Calculated properties

Crystal; Symmetry; System; Method; Remark; Result
rock salt AlN with Gd on 4.17% of the cation sites; -; stress-free, one quasi-random Al46Gd2N48 cell; LDA; not checked against measurements; lattice constant a 4.067 Å
gas-phase reaction Ir(EtCp)(chd) → Ir(CH3)(chd) + cyclo[C(CH2)CHCHCHCH]; -; chd: 1,3-cyclohexadiene; ωB97M(2)//PBE0-D3(BJ); "the same calculation in ωB97M-V missed its lab check on main-group barriers; the saddle lies below the separated products"; activation enthalpy at 298 K (one step) 321.7 kJ/mol
gas-phase dissociative electron attachment e⁻ + Cp → C5H4⁻ (SMILES [C]1C=CC=C1) + H; -; parent molecule: cyclopentadienyl radical; B2GP-PLYP-D3(BJ)//ωB97X-D3(BJ); not checked against measurements; thermochemical threshold energy at 0 K 3.01 eV
bare Ru(0001); -; "HfCl4 adsorbed on a full inhibitor layer of methanethiol (bound by MeSH → CH3S* + ½ H2; 6.3 per nm²), 1.57 nm² cell"; transition-state theory on optB88-vdW//r2SCAN+rVV10; "not checked against measurements; the inhibitors move aside, over an unknown barrier; with estimated vibrations"; "Arrhenius activation energy of molecular desorption (250 °C) 0.82 eV; log10 of the rate constant of molecular desorption in s⁻¹ (150 °C) 7.8; log10 of the rate constant of molecular desorption in s⁻¹ (250 °C) 9.7; log10 of the rate constant of molecular desorption in s⁻¹ (350 °C) 10.9"
single manganese atom on free-standing graphene with a four-atom vacancy centred on one C with its three neighbours, its 6 edge atoms each bonded to one H; -; where it lands; r2SCAN+rVV10; this method missed its lab check; distance from the sheet's mid-plane 1.66 Å
ScNiAl2; Cmcm; (111) top surface, current along [1-10], single crystal with fully diffuse surfaces; r2SCAN + a Boltzmann size-effect model; "not checked against measurements; its bulk resistivity comes from a calculation that missed its lab check"; "square-wire resistivity at 295 K (5 nm wide) 46.7 μΩ cm; square-wire resistivity at 295 K (10 nm wide) 33.2 μΩ cm; square-wire resistivity at 295 K (20 nm wide) 26.2 μΩ cm"
I-doped β-Ga2O3 (C2/m, 2.78% of O sites substituted, 1.6×10²¹ cm⁻³); -; periodic array of neutral dopants, site beside 3 Ga (1 of them tetrahedral), at the undoped r2SCAN lattice, no spin-orbit coupling; LAK on r2SCAN geometries; "not checked against measurements; forms that distort the whole host were lower; the valence band edge is ill-defined"; "shift on doping of the lowest level into which the valence band edge splits -0.149 eV; spectral weight of the lowest level into which the valence band edge splits 56 %; shift on doping of the second-lowest level into which the valence band edge splits -0.039 eV; spectral weight of the second-lowest level into which the valence band edge splits 11 %; shift on doping of the third-lowest level into which the valence band edge splits 0.792 eV; spectral weight of the third-lowest level into which the valence band edge splits 18 %"
wurtzite GaN with As on 8.33% of the anion sites; -; stress-free, Ga48N44As4 cell, lowest unconstrained path found for polarization reversal in 48 formula units; HSE06 on r2SCAN+rVV10 geometries; not checked against measurements; switching barrier 109.6 meV per formula unit
monovacancy on the (111) surface of bcc tungsten; -; ideal cut; PBEsol + transition-state theory with r2SCAN vibrations; "the same calculation in r2SCAN missed its lab check on pure metals' adatoms; this ideal face wouldn't be stable in equilibrium"; "log10 of the defect's own diffusion coefficient in cm²/s at 300 °C -18.9; log10 of the surface mass-transport diffusivity δD in cm³/s at 100 °C -47.0; log10 of the surface mass-transport diffusivity δD in cm³/s at 300 °C -33.7; log10 of the surface mass-transport diffusivity δD in cm³/s at 400 °C -30.0"
o-HfO2; Pca2_1; N_O–H_i, in its lowest form at each charge; HSE06; not checked against measurements; "relaxation volume (charge -2, Fermi level at the valence band top) 6.3 Å³; relaxation volume (charge -2, Fermi level at the conduction band bottom) 3.5 Å³; slope of the formation energy with tensile biaxial strain in the (001) plane (charge -2, Fermi level at the valence band top) -68 meV/%; slope of the formation energy with tensile strain under uniaxial stress along [100] (charge -2, Fermi level at the valence band top) 36 meV/%"
wurtzite AlN with Mg on 4.17% of the cation sites and Sn on 4.17% of the cation sites; -; stress-free, one quasi-random Al44Mg2Sn2N48 cell, single domain; r2SCAN+rVV10; not checked against measurements; "elastic constant C11 388 GPa; elastic constant C12 137 GPa; elastic constant C13 106 GPa; elastic constant C33 364 GPa; elastic constant C44 115 GPa"
amorphous SiO2 with 4.1 OH/nm²; -; "reaction [C2F3O2]* + Mo(CO)6 → [C2F3O2]Mo(CO)5* + CO at a full inhibitor layer of CF3COOH (bound by CF3COOH + OH* → C2O2F3* + H2O; 3.4 per nm²), less one molecule per cell,, 1.45 nm² cell"; HSE06-D3(BJ)//r2SCAN+rVV10; "not checked against measurements; an unconfirmed saddle; one patch of a glass that a learned potential made; the slab has a lower form"; "transition-state energy (relative to the separated reactants) 0.86 eV; activation barrier (from the adsorbed state) 1.48 eV"
In2O3 (Ia-3) with Si on 3.12% of the In sites (9.5×10²⁰ cm⁻³); -; periodic array of neutral dopants, site beside 6 O, at the undoped r2SCAN lattice, site symmetry -3, no spin-orbit coupling; HSE06 on r2SCAN geometries; "this method missed its lab check; another form is close in energy, and other methods may prefer it"; calculated change in the band gap on doping (between the host-like band edges) -0.184 eV
amorphous In-Ga-Zn-O (In:Ga:Zn = 3:1:2); -; "O atom (bonded to 3 In and 1 Ga; to 2 In and 1 Ga without the defect; 2.89 Å from the defect) at an O vacancy (charge 0; the missing O was bonded to 2 In and 2 Zn; nearest metals Zn at 1.7 Å, In at 2.0 Å, Zn at 2.3 Å, In at 2.5 Å and In at 3.2 Å)"; LAK on r2SCAN geometries; "such values missed their lab check; a learned potential made the glass; it may ionize in a larger cell"; quadrupole coupling C_Q of ¹⁷O 2.72 MHz
electron ionization of gaseous ZnI with loss of a neutral iodine atom to leave Zn⁺ + 2e⁻; -; -; PBE0-D3(BJ)//ωB97X-D3(BJ); not checked against measurements; thermochemical threshold energy at 0 K 10.51 eV
low-density non-crystalline InGaZnO4 (mass density 4.75 g/cm³); -; "Zn atom (bonded to 3 O; 3.38 Å from the defect) at an O vacancy holding one H (charge -1; as H on metal; the missing O was bonded to 3 In; nearest metals In at 2.0 Å, In at 2.2 Å, In at 2.3 Å, Ga at 3.2 Å and Zn at 3.6 Å)"; r²SCAN; "not checked against measurements; a learned potential made the glass; it may ionize in a larger cell; metals trap two of the electrons, and in HSE06 such forms are almost never as stable as charge +1; without the cell's charged background, about 0.2 eV higher per unit of positive charge; with the core hole its sign may differ"; "initial-state Zn 1s binding-energy shift (relative to its element's mean in the defect-free film) 0.64 eV; initial-state Zn 1s binding-energy shift (relative to the same atom without the defect) 0.05 eV"
w-AlN; -; P_N center, charge +1, spin 1/2, about C3v symmetry, nucleus: N with 4 Al at 1.88 to 1.91 Å, 3.15 Å from the atom with the most spin, mean of 3 alike; HSE06; -; net p spin on the atom (in its PAW sphere) 0.031 electrons
1,2,4-triazole adsorbed on bare Co(0001); -; coverage 1.19 per nm², intact; vdW-DF2; -; shortest bond from adsorbate N to surface Co 2.10 Å
the gas-phase reaction [Y(SiH3)3]2 → 2 Y(SiH3)3; -; -; a collision-limit estimate on ωB97M(2)//PBE0-D3(BJ); not checked against measurements; "log10 of an upper bound on the high-pressure rate constant in s⁻¹ (200 °C) -17.1; log10 of an upper bound on the high-pressure rate constant in s⁻¹ (300 °C) -10.1; log10 of an upper bound on the high-pressure rate constant in s⁻¹ (400 °C) -5.3"
amorphous Ga2O3; -; "H atom (neighbours Ga at 1.69 Å (which has 4 O), Ga at 1.69 Å (3 O); nearest O at 2.52 and 2.60 Å) at an O vacancy holding one H (charge 0; as H on metal; the missing O was bonded to 3 Ga; nearest metals Ga at 1.7 Å, Ga at 2.0 Å, Ga at 2.2 Å, Ga at 3.0 Å and Ga at 3.4 Å)"; HSE06 on r2SCAN geometries; "not checked against measurements; a learned potential made the glass; this form is never the stable one in HSE06"; "isotropic ¹H hyperfine coupling 111 MHz; principal ¹H hyperfine value (smallest in size) 99.0 MHz; principal ¹H hyperfine value (middle in size) 100 MHz; principal ¹H hyperfine value (largest in size) 133 MHz"
dissociative ionization of gas-phase PtS2 by electron impact to give PtS⁺ + S + 2e⁻; -; -; PBE0-D3(BJ)//ωB97X-D3(BJ); not checked against measurements; thermochemical threshold energy at 0 K 12.67 eV
aqueous equilibrium [AuI2]⁻ + I⁻ ⇌ [AuI3]²⁻; -; -; LC-ωPBE-D3(BJ)/SMD//B3LYP-D4 with no outer waters; "the same calculation in ωB97M-V/SMD missed its lab check; the method's mean absolute error on like measurements is 8.8 log units"; log10 of the binding constant at 25 °C -5.2
NH3-mediated Ge–O cleavage of Ge(OH)3-OSiH3 in water (cluster model for the oxide of SiGe); -; 3 further explicit waters, etchant at 1 mol/L, an alternative to the lowest path found, associative path; LC-ωPBE-D3(BJ)/SMD//B3LYP-D4; this method missed its lab check; Gibbs energy barrier at 25 °C (largest rise from the reactants or any minimum reached first) 83.6 kJ/mol
cubic InAs; F-43m; Zn_In center; DD-RSH-CAM; this method missed its lab check; "highest stable charge 0.00 e; lowest stable charge -1 e"